Q: What does r2SCAN+rVV10 give for a substrate-free ZrO$_{2}$ film with a thickness of 6 cation layers, cut parallel to the (001) plane of the polar Pca21 crystal (polar axis c, 1×2 cell, with 2 × (OH⁻ added on the positive face and H⁺ added on the negative face), doped with 2 Lu for Zr and 1 O vacancy per 53 Å² cell, dopants in the middle layers) (remark: not checked against measurements; the doped film is only metastable)?
A: The mean effective coordination number (ECoN) of Lu is 5.8, the mean Lu bond distance is 2.196 angstrom, the average Bader effective charge of Lu is 2.12 e, the minimum distance between lutetium atoms is 3.38 angstrom, the closest Lu-to-O-vacancy distance is 2.02 angstrom and the average change in bond vectors far from the dopants is 0.14 angstrom.